Computed values

near-interface oxygen vacancy in a-HfO2/a-In3GaZn2O8, a-HfO2 side, 2.0 Å from interface 1, local coordination 2 Hf + 1 Zn
functional: HSE06
remark: one site in one model; the carrier is trapped on other atoms nearby; not converged with the cell's size; a lower structure may be missing; this method missed its lab check
effective correlation energy U (charge +1): -0.68 eV

+2 charge state of the peroxide created when holes self-trap in amorphous 3:1:1 In-Ga-Zn oxide, in a few-Å radius around a VBM O site, initial first shell: 1 Zn at 1.93 Å and 3 In at 2.15, 2.22, 2.26 Å
functional: r2SCAN
remark: a learned potential made the glass; not checked against measurements, and a related check on crystals missed; a single hole may be bound too weakly; one site in one model; includes a lasting rearrangement of the glass; the holes would rather be in the valence band
effective correlation energy U: -0.10 eV

near-interface oxygen vacancy in a-Al2O3/a-InGa3Zn2O8, z = 4.2 Å into a-Al2O3 (z = 0 at interface 1), bonding neighbors: 4 Al
functional: TASK
remark: one site in one model; a lower structure may be missing; the same calculation in HSE06 missed its lab check
effective correlation energy U (charge +1): -0.93 eV

Se vacancy near the interface of amorphous HfO2 on monolayer WSe2, 1.6 Å deep in single-layer WSe2 (interface 2), W-coordinated site, CN = 3
functional: HSE06+D3(BJ)
remark: one site in one model; this method missed its lab check
effective correlation energy U (charge -1): 0.52 eV

a C vacancy near the interface of SiO2 on 4H-SiC(11-20), 0.8 Å into the 4H-SiC from interface 2, at a site bonded to 1 O + 3 Si
functional: HISS
remark: one site in one model; a charge may be bound only by the small cell; an unsure charge correction; the same calculation in HSE06 missed its lab check
effective correlation energy U (charge -2): -3.08 eV

H_i near the a-HfO2/a-SiO2 interface, 4.0 Å from interface 2 in a-HfO2, bonded to 1 O for q = +1 and to 3 Hf for q = -1
functional: r2SCAN
remark: one site in one model; the H stays a proton, with its electrons on the stack's own atoms; not converged with the cell's size; its depth differs with its charge; the same calculation in HSE06 missed its lab check
effective correlation energy U (charge 0): -2.01 eV

O_i in amorphous Ga2O3, site that at defect charge 0 hosts a peroxo group, with two O–Ga bonds of 1.95 and 2.10 Å from one O and two of 1.93 and 2.01 Å from the other
functional: HSE06 (relaxed in HSE06)
remark: a learned potential made the glass; not checked against measurements, and a related check on crystals missed; one site in one model
effective correlation energy U: 0.01 eV

interstitial O2 in a-InGaZnO4, at a site next to a void, relaxing in charge state 0 to triplet O2 with one O–In bond of 2.62 Å and the other O not bonded to any metal
functional: DD-PBE0
remark: a learned potential made the glass; not checked against measurements, and a related check on crystals missed; one site in one model; includes a lasting rearrangement of the glass
effective correlation energy U: -0.05 eV

substitutional N at the O site in a-InGaZnO with In:Ga:Zn = 4:2:3, oxygen position formerly bound to one zinc (1.94 Å) and three indium atoms (2.12, 2.24, 2.28 Å)
functional: r2SCAN
remark: a learned potential made the glass; not checked against measurements, and a related check on crystals missed; a single hole may be bound too weakly; one site in one model
effective correlation energy U: 0.03 eV

STHs (O-O peroxide defect, q = +2) in a-In-Ga-O (In/Ga = 3/1), on atoms up to a few Å from a valence-band-edge O atom initially bound to Ga at 1.81 Å and to In at 2.08 and 2.09 Å
functional: HISS
remark: a learned potential made the glass; not checked against measurements, and a related check on crystals missed; a single hole may be bound too weakly; one site in one model
effective correlation energy U: -0.93 eV

a Si dangling bond (backed by three O) near the interface of nitrided SiO2 on Si0.75Ge0.25(110) strained to Si, 6.1 Å into the amorphous SiO2 from interface 1
functional: r2SCAN
remark: one site in one model; a lower electronic state wasn't relaxed; the same calculation in HSE06 missed its lab check
effective correlation energy U (charge 0): 1.55 eV

O_i defect in amorphous In-Ga-Zn oxide, cation ratio In:Ga:Zn = 1:4:1, at a site where it rests at charge 0 as a peroxide ion, with O bonded to Ga at 1.84 Å, Zn at 2.04 Å, and O bonded to In at 2.22 Å, Ga at 2.28 Å
functional: r2SCAN
remark: a learned potential made the glass; not checked against measurements, and a related check on crystals missed; a single hole may be bound too weakly; one site in one model; includes a lasting rearrangement of the glass; a lower form of another sort isn't counted; the holes would rather be in the valence band
effective correlation energy U: -0.44 eV